Task: estimate the HSE06+D3 result for C18H22Al2O4Se2 (P-1) (at 2 GPa).
Answer: calculated Eg (direct) 4.673 eV

Q: What does DFT-LDA give for Cd2CaS3 (C2/m)?
A: The effective mass of electrons is 0.41 mₑ.

Q: What does HSE06 hybrid DFT give for Ge3Sn2S3Te2 (Cm) (remark: doubtful: it includes the strain energy of another functional's geometry)?
A: The heat of formation is -0.15 eV atom⁻¹.

Q: What does r2SCAN meta-GGA give for Ag2CoY8 (C2/m)?
A: The average volume per atom is 26.8 Å^3/atom.

Q: What does PET-MAD-S 1.6 (machine-learned potential) give for GaInTe2 (I4/mcm)?
A: The average volume per atom is 30.8 Å^3/atom.

Task: estimate the MS-PBEl result for MnCr2SiSe6 (R3).
Answer: net spin moment 1.10 μ_B/atom

Q: What does RPA@r²SCAN give for InIr2B (Cmcm)?
A: The heat of formation is -0.20 eV atom⁻¹.

Q: What does DFT-LDA give for AlPtCo5Nb (Amm2)?
A: The DOS within ~0.2 eV of EF is 1.272 states/eV per atom, the DOS spin polarization near EF is -48.22 % and the largest on-site spin moment is 1.079 μB.

Task: estimate the GLLB-SC result for beta-CuCNS (R3m) (-1.6% uniaxial strain along [11-20]) (remark: doubtful).
Answer: effective mass of electrons 1.72 mₑ

Q: What does MACE-MPA-0 (machine-learned potential) give for BiBa4O6 (R-3c)?
A: The B0 is 67 GPa.

Q: What does PET-MAD-S 1.6 (machine-learned potential) give for Ga2In3AsSb4 (Imm2)?
A: The Debye temperature derived from elastic moduli is 223.4 K.

Task: estimate the rev-vdW-DF2 result for PuPt2 (Fd-3m) (remark: doubtful: it includes the strain energy of another functional's geometry).
Answer: heat of formation -0.94 eV atom⁻¹
When it is measured, the formation enthalpy is -190 kJ/mol (298 K, Knudsen effusion mass spectrometry).

Q: What does r2SCAN meta-GGA give for RuAlO3 (Pm-3m)?
A: The refractive index at 193 nm is 2.115.

Q: What does DFT-LDA give for PdNbSi (Pnma) ((001)-plane biaxial strain: +1%)?
A: The DOS within ~0.4 eV of EF is 0.573 states/eV per atom.

Q: What does optPBE-vdW give for SiMnSe4 (C2/m)?
A: The net spin moment is 0.47 μ_B/atom.

Q: What does r²SCAN+D3(BJ)-ATM give for Ge2H4O2SSe (Pc) (at p = 3 GPa)?
A: The average volume per atom is 12.8 Å^3/atom.